r2SCAN gives lead manganese tungsten oxide (Pb₂MnWO₆) (Fm-3m) (remark: doubtful) a calculated bandgap of 0.27 eV.

optB86b-vdW predicts that Nb2Re2S7Te (Pm) has a conduction-band effective mass of 1.31 m_0.

PBEsol gives the W-Ni-Al compound WNi₄Al₃ (I4/mmm) (using the WRu₄Al₃ cell parameters) a N(E) within ~0.2 eV of EF of 0.595 states/eV per atom.

PBEsol gives the Lu-Sc-Al compound Lu₄ScAl₅ (P4/mmm) a volume per atom of 20.5 Å^3/atom.

LDA (VWN) gives the Cr-Co-Pt compound CrCoPt₆ (P4mm) a net magnetization of 0.00 μ_B/atom.

rev-vdW-DF2 gives MoSn3Se8 (P3m1) (on the lattice of MoSn3S8) an average nearest-neighbor distance ⟨dNN⟩ of 2.642 Å and an average distance from the Se site to its 3 nearest neighbors of 2.643 Å.

r2SCAN gives cadmium zinc hafnium selenide (CdZnHfSe₄) (I-4) a hole effective mass (harmonic mean over directions) of 1.199 m_0.

rev-vdW-DF2 gives Cu₄STe₃ (P4mm) (using the Fe₄STe₃ cell parameters) a calculated bandgap of 0.00 eV.

r2SCAN+D3(BJ) gives C₇H₅P (Pc) (uniaxial strain ε = +1% along [010]) (remark: doubtful) a hole effective mass (harmonic mean over directions) of 2.478 m_0.

r2SCAN predicts that the Co-Zn-Cd-Sn compound Co₂Zn₂CdSn (Amm2) (using the Co₂Zn₂SnGe cell parameters) has an average nearest-neighbor distance ⟨dNN⟩ of 2.438 Å and an average distance from the Cd site to its 6 nearest neighbors of 2.517 Å.

LDA predicts that CdClI (P2₁/m) has a conduction-band effective mass of 0.29 m_0.

DD-RSH-CAM predicts that LiLa₂O₃H (Immm) has a calculated smallest direct gap of 4.673 eV.

PET-MAD-S 1.6 (machine-learned potential) gives TiNbSe₂Te₂ (P3m1) (remark: doubtful: it includes the strain energy of another functional's geometry) a formation energy of -0.90 eV atom⁻¹.

PBEsol gives silver cadmium aluminum telluride (AgCdAlTe₃) (Cm) (remark: doubtful) a hole effective mass (harmonic mean over directions) of 0.167 m_0.

HSE06 gives magnesium cadmium telluride (MgCd₂Te₃) (Cc) (+1% axial strain along [010] at fixed cross-section) a calculated smallest direct gap of 2.029 eV, a hole effective mass (harmonic mean over directions) of 0.299 m_0, a strain energy Es of 0.528 meV per atom and a uniaxial stress (tension positive) of 0.605 GPa.

r2SCAN+rVV10 gives HgSnSeTe (P63mc) a crystal density of 6.596 g/cc, an average nearest-neighbor distance ⟨dNN⟩ of 2.757 Å, a length of lattice vector a of 4.266 Å, a c lattice constant of 16.80 Å and an average distance from the Hg site to its 3 nearest neighbors of 2.618 Å.